DFT results

We ran r2SCAN+rVV10 on the reaction O-H* + SiMe2(NMe2)2 → O-SiMe2(NMe2)* + HNMe2 (SiMe2(NMe2)2 = bis(dimethylamino)dimethylsilane) on disordered RuO2/Ru(0001) with 3.8 OH nm⁻², a stand-in for ruthenium's native oxide (in-plane cell area 1.57 nm²) (remark: not checked against measurements; its electronic state is in doubt; one patch of a glass that a learned potential made; the gaseous product is hardly bound there) and found that its energy of the adsorbed products relative to the separated reactants is -1.21 eV.

We ran rev-vdW-DF2 on the Rh(C2H4)Cl2* fragmentation step giving RhCl2* + C2H4* on a RhAl(110) slab with an Al/Rh mixed termination (remark: this method puts whole depositions too far uphill) and found that its reaction energy E_rxn, non-interacting separate adsorbates is -0.40 eV.

When the reaction Si-O + HBr → Si-Br + H-O of one molecule with one Si-O bond in amorphous SiO2 (mean over 3 typical bonds) is calculated with r2SCAN on r2SCAN+rVV10 geometries (remark: the same calculation in r2SCAN+rVV10 missed its lab check on reaction energies; a learned potential made the glass; at some sites the attacked bond doesn't fully break), the ΔEr with respect to the isolated gas molecule and the empty glass host (exothermic if < 0) is 1.55 eV.

When SiH2OH(a) → SiHOH(a) + H(a) on the Si-terminated (110) face of Mo3Si is calculated with optB88-vdW//rev-vdW-DF2 (remark: not checked against measurements), the reaction energy E_rxn, non-interacting separate adsorbates is 0.11 eV.

When the reaction Si2H6 → SiH3* + SiH3* (dissociative adsorption) on Ir(111) clean surface (in-plane supercell area 1.02 nm²) is calculated with r2SCAN+rVV10 (remark: not checked against measurements; other bonds change too), the reaction energy relative to the separated reactants is -5.53 eV.

We ran RPBE//r2SCAN+rVV10 on the etch step (*Si)2(*SiF)CF → the surface without it + CF2(g) (CF2 leaving, with its neighbour's F; C in place of the reacting Si atom) on (2×1)-reconstructed Si(100) surface with each dimer atom capped by a single F (A_cell = 1.18 nm²) (remark: r2SCAN+rVV10 missed its lab check on desorption; for the first to leave a perfect terrace) and found that its reaction energy to separated products is 5.43 eV.

When the reaction Ru(acac)* + O* → Ru* + CH3C(O)2CHC(CH3)O* on Ru(0001) (acac: acetylacetonate) is calculated with optB88-vdW//rev-vdW-DF2 (remark: this method puts whole depositions too far uphill), the reaction energy E_rxn, non-interacting separate adsorbates is 1.08 eV.

We ran r2SCAN+rVV10//rev-vdW-DF2 on the surface reaction CpH(ads) → Cp(ads) + H(ads) on TiN(100) with N/Ti termination (remark: not checked against measurements) and found that its reaction energy E_rxn, non-interacting separate adsorbates is -0.53 eV.

We ran RPBE//r2SCAN+rVV10 on the reaction H* + H* → H2(g) (recombinative desorption) at neighbouring atoms of two dimers in one row (Si-H and Si-H) on otherwise bare Si(001)-2×1 with one C atom paired with the first atom in its dimer (in-plane supercell area 2.36 nm²) (remark: not checked against measurements) and found that its reaction energy to the separated products is 1.26 eV, its pre-desorption reaction energy (to adsorbed products) is 1.37 eV and its E_des (product) is -0.11 eV.

We ran r2SCAN+rVV10//rev-vdW-DF2 on the formation of Mo(NH)(CO)4* and H* from Mo(NH2)(CO)4* on the Mo/N-terminated β-Mo2N(001) slab (remark: this method puts whole depositions too far uphill) and found that its reaction energy E_rxn, non-interacting separate adsorbates is 0.01 eV.

We ran rev-vdW-DF2//r2SCAN+rVV10 on the etch step *TiF2 + HCl(g) → *TiF2-Cl + H (on 1 F) (HCl splitting its H-Cl bond) on fluorinated anatase TiO2(101), with 5.2 terminal F and 5.2 bridging F per nm² (1.16 nm² cell) (remark: not checked against measurements; other bonds change too; the product isn't quite the equation's) and found that its reaction energy from separated reactants to product is 0.06 eV.

We ran RPBE//r2SCAN+rVV10 on the etch step ClF3(g) → Cl (on 3 Mo) + 3 F (each on 3 Mo) (ClF3 breaking its Cl-F bond) on bare Mo(110) (1.12 nm² cell) (remark: not checked against measurements) and found that its reaction energy from the separated reactants to the product is -11.05 eV.

When the elementary step *SiI3N(C(CH3)(NCH3))(CH3) → *SiI2N(C(CH3)(NCH3))(CH3) + *I over CoSi2(111) (Si-terminated) is calculated with optB88-vdW//rev-vdW-DF2 (remark: not checked against measurements; a lower, chelated state may have been missed), the reaction energy E_rxn, non-interacting separate adsorbates is -2.10 eV.

We ran rev-vdW-DF2 on r2SCAN+rVV10 geometries on the reaction Si-C + H2O → Si-OH + H-C of one molecule with one Si-C bond in Si28B24N54C8H10 model of amorphous SiBCN with 8 at.% hydrogen (single typical site: bond length 1.81 Å, Si under attack with 2 N and 2 C neighbors, departing C with 2 B and 2 Si neighbors and angles to the bond of 81°, 104° and 132°) (remark: the same calculation in r2SCAN+rVV10 missed its lab check on reaction energies; the glass is a bond-switching model; other bonds change too; this glass's gap and easiest reactions may be those of defects; the attacked bond doesn't fully break) and found that its ΔEr with respect to the isolated gas molecule and the empty glass host (exothermic if < 0) is 2.18 eV.

We ran RPBE//rev-vdW-DF2 on the reaction AlCl3F* → AlCl3* + F* on Al-terminated Al3Ta(110) (remark: this method puts whole depositions too far uphill) and found that its reaction energy E_rxn, non-interacting separate adsorbates is 0.01 eV.

When the etch step *RhCl2 + *Cl → RhCl3(g) (the Rh is an adatom, and takes Cl from the terrace) on Rh(111) with a terrace Cl coverage of 6.0 nm⁻² (0.99 nm² slab cell) is calculated with rev-vdW-DF2//r2SCAN+rVV10 (remark: not checked against measurements; another form of the site takes a further ligand with no barrier; its electronic state is in doubt; r2SCAN+rVV10's magnetism here may be an artefact; the open-shell product is less sure), the reaction energy to the separated products is 3.55 eV.